First-principles data

## zinc-blende CdTe [#216], P_Te-P_Te associate, C2v-symmetric defect, net charge +1
r2SCAN results
bond length P-P (at the defect, 64-site cell, one k-point): 2.169 Å
net spin moment: 1 μB